| crystal | method | remark | energy of the substitutional Sb above the most stable state of Sb there [eV] | energy of the pair of substitutional Sb and a vacancy on Ir sites above the most stable state of Sb there [eV] | energy of the Sb interstitial or interstitialcy above the most stable state of Sb there [eV] |
|---|---|---|---|---|---|
| Sb grain-boundary diffusion in fcc Ir along the Σ5 (210)[001] symmetric tilt boundary | PBEsol | the same calculation in r2SCAN missed its lab check | 0.00 | 0.18 | 1.83 |